Calculated properties

r2SCAN+rVV10 run on initially bare GaN(10-10), after adsorbing 9.1 HF per nm², 0.99 nm² cell (remark: a rebuilt layer, which a real surface needn't reach; from a provisional projection) finished: mean F-Ga ICOHP for added F bonded to 1 Ga = -6.32 eV, mean BO(F–Ga) by ICOBI, added F bonded to 1 Ga = 0.56
r2SCAN+rVV10 run on a rearranged form of fluorinated β-Ga2O3(010), with terminal F and bridging F, after replacing 1.5 O per nm² by 2 F each, 1.37 nm² cell (remark: from a provisional projection) finished: mean F-Ga ICOHP for added F bonded to 2 Ga = -4.62 eV, mean BO(F–Ga) by ICOBI, added F bonded to 2 Ga = 0.39